DFT results

bare θ-TaN(0001), ending in Ta, surface Ta atom (bonded to 3 N, and to 2 O and C of the adsorbate; 0.1 Å above the adsorbate-free surface's top heavy atom) beside reacted HCOOH (split into CH2O (on Ta) and O (on Ta)), coverage 1.12 per nm²
functional: r2SCAN on r2SCAN+rVV10 geometries
remark: the surface is metastable, as it has a lower form; other products may be lower
Ta Bader charge (ground state): 1.42 e
final-state partial charge on Ta from Bader analysis, including the charge of the core hole: 0.87 e

pristine Ta(110), surface Ta atom (bonded to 10 Ta, and to C and O of the adsorbate; 0.1 Å above the adsorbate-free surface's top heavy atom) beside intact adsorbed HCOOH, coverage 0.81 per nm²
functional: r2SCAN on r2SCAN+rVV10 geometries
Ta Bader charge (ground state): 0.29 e
final-state partial charge on Ta from Bader analysis, including the charge of the core hole: -0.42 e